DFT results

Q: What does r²SCAN+rVV10 shifted to the HSE06 gap give for Ag3CeBr7 (#8)?
A: The n (E ∥ b, λ = 589 nm) is 1.95, the refractive index along c* at a wavelength of 589 nm is 2.09 and the real part of the refractive index for E ∥ a at 589 nm is 2.26.

Q: What does r²SCAN+rVV10 shifted to the HSE06 gap give for AcTlCl (#166)?
A: The ordinary-ray index of refraction at a wavelength of 589 nm is 4.67 and the index of refraction along c at a wavelength of 589 nm is 4.63.

Q: What does r²SCAN+rVV10 shifted to the HSE06 gap give for C11H13Cl2N3OPt (#2)?
A: The principal refractive index at 589 nm (41° from b) is 1.61, the 589 nm refractive index along an indicatrix axis inclined at 42° to a is 1.99 and the index of refraction at 589 nm for light polarized 38° from the c-axis is 2.09.

Task: estimate the r²SCAN shifted to the HSE06 gap result for PuCs2O2F4 (#12).
Answer: index of refraction at 589 nm for light polarized 36° from the c-axis 1.55, n (E ∥ b, λ = 589 nm) 1.57 and 589 nm refractive index along an indicatrix axis inclined at 37° to a 1.74

Q: What does r²SCAN+U shifted to the HSE06 gap give for Na2CoGa2O6 (C2/m)?
A: The refractive index along c* at a wavelength of 589 nm is 1.95, the real part of the refractive index for E ∥ a at 589 nm is 2.26 and the n (E ∥ b, λ = 589 nm) is 2.31.

Task: estimate the r²SCAN+rVV10 shifted to the HSE06 gap result for Na3Ag3CdBr8 (R-3m).
Answer: ordinary-ray index of refraction at a wavelength of 589 nm 1.96 and index of refraction along c at a wavelength of 589 nm 1.94

Task: estimate the r²SCAN+rVV10 shifted to the HSE06 gap result for Rb8I3BrCl4 (#166).
Answer: ordinary-ray index of refraction at a wavelength of 589 nm 1.65 and index of refraction along c at a wavelength of 589 nm 1.66

Task: estimate the r²SCAN shifted to the HSE06 gap result for NbRhO4 (#13).
Answer: n (E ∥ b, λ = 589 nm) 2.87, 589 nm refractive index along an indicatrix axis inclined at 40° to a 2.92 and index of refraction at 589 nm for light polarized 41° from the c-axis 3.01

Q: What does r²SCAN shifted to the HSE06 gap give for SrAgS2O8 (#2)?
A: The principal refractive index at 589 nm (49° from b) is 1.80, the index of refraction at 589 nm for light polarized 31° from the c-axis is 2.29 and the 589 nm refractive index along an indicatrix axis inclined at 7° to a is 3.02.

Task: estimate the r²SCAN shifted to the HSE06 gap result for rhombohedral silver bismuth selenide (#166).
Answer: ordinary-ray index of refraction at a wavelength of 589 nm 6.04 and index of refraction along c at a wavelength of 589 nm 6.08

Q: What does r²SCAN shifted to the HSE06 gap give for RuAs3O9 (P-1)?
A: The principal refractive index at 589 nm (8° from b) is 1.77, the index of refraction at 589 nm for light polarized 36° from the c-axis is 1.89 and the 589 nm refractive index along an indicatrix axis inclined at 31° to a is 1.92.

Q: What does r²SCAN+rVV10 shifted to the HSE06 gap give for MgK2SiTe4 (#121)?
A: The ordinary-ray index of refraction at a wavelength of 589 nm is 2.56 and the index of refraction along c at a wavelength of 589 nm is 2.79.

Task: estimate the r²SCAN shifted to the HSE06 gap result for W3ZrCs2O12 (#5).
Answer: n (E ∥ b, λ = 589 nm) 2.05, real part of the refractive index for E ∥ a at 589 nm 2.10 and refractive index along c* at a wavelength of 589 nm 2.16

Q: What does r²SCAN+rVV10 shifted to the HSE06 gap give for C12H16Br2CuN2O3 (#2)?
A: The index of refraction at 589 nm for light polarized 48° from the c-axis is 1.62, the 589 nm refractive index along an indicatrix axis inclined at 29° to a is 1.74 and the index of refraction at 589 nm for light polarized 42° from the c-axis is 1.78.

Q: What does r²SCAN shifted to the HSE06 gap give for BaAgScSe2S (Cmcm)?
A: The real part of the refractive index for E ∥ a at 589 nm is 3.02, the n (E ∥ b, λ = 589 nm) is 2.79 and the index of refraction along c at a wavelength of 589 nm is 2.89.

Q: What does r²SCAN shifted to the HSE06 gap+SOC give for Np3LiRb2O12 (#166)?
A: The ordinary-ray index of refraction at a wavelength of 589 nm is 2.30 and the index of refraction along c at a wavelength of 589 nm is 2.03.

Task: estimate the r²SCAN+U shifted to the HSE06 gap result for TcCoAcO6 (#149).
Answer: ordinary-ray index of refraction at a wavelength of 589 nm 2.71 and index of refraction along c at a wavelength of 589 nm 2.49

Q: What does r²SCAN shifted to the HSE06 gap+SOC give for BaTeCl6 (#12)?
A: The index of refraction at 589 nm for light polarized 34° from the c-axis is 2.39, the n (E ∥ b, λ = 589 nm) is 2.43 and the 589 nm refractive index along an indicatrix axis inclined at 49° to a is 2.60.

Q: What does r²SCAN shifted to the HSE06 gap give for aluminum metaphosphate (#9)?
A: The n (E ∥ b, λ = 589 nm) is 1.57, the 589 nm refractive index along an indicatrix axis inclined at 47° to a is 1.59 and the index of refraction at 589 nm for light polarized 10° from the c-axis is 1.59.
Experimentally, AlP3O9 (amorphous) has a refractive index of 1.531 (at 546.06 nm, melt-quenched glass).

Q: What does r²SCAN+rVV10 shifted to the HSE06 gap give for CsCeHgS3 (Cmcm)?
A: The real part of the refractive index for E ∥ a at 589 nm is 2.16, the n (E ∥ b, λ = 589 nm) is 2.06 and the index of refraction along c at a wavelength of 589 nm is 2.22.

Q: What does r²SCAN shifted to the HSE06 gap give for ScFr2F5 (#123)?
A: The ordinary-ray index of refraction at a wavelength of 589 nm is 1.50 and the index of refraction along c at a wavelength of 589 nm is 1.49.

Task: estimate the r²SCAN+U+rVV10 shifted to the HSE06 gap result for CrBr2·2H2O (#12).
Answer: n (E ∥ b, λ = 589 nm) 1.72, 589 nm refractive index along an indicatrix axis inclined at 42° to a 1.81 and index of refraction at 589 nm for light polarized 47° from the c-axis 1.87

Task: estimate the r²SCAN shifted to the HSE06 gap result for CeAg2Rb3F9 (#164).
Answer: ordinary-ray index of refraction at a wavelength of 589 nm 2.12 and index of refraction along c at a wavelength of 589 nm 3.15

Task: estimate the r²SCAN+rVV10 shifted to the HSE06 gap result for RbNaS (P4/nmm).
Answer: ordinary-ray index of refraction at a wavelength of 589 nm 1.91 and index of refraction along c at a wavelength of 589 nm 1.94